{"formula": "O interstitial in amorphous InGaZnO4", "case": "at a site where it rests at charge 0 as a peroxide ion, with O bonded to In at 2.24 Å, In at 2.25 Å, In at 2.30 Å, and O bonded to Ga at 2.09 Å, Ga at 2.32 Å", "xc": "DD-PBE0", "remark": "a learned potential made the glass; not checked against measurements, and a related check on crystals missed; a single hole may be bound too weakly; one site in one model", "U_eff [eV]": -0.17}